## WMo2Se6, neutral Se-on-Mo antisite (site 1 of 2) in a sheet, 27-atom cell
LAK results
theoretical widest gap near the Fermi level: 0.621 eV
theoretical gap between filled and empty levels: 0.147 eV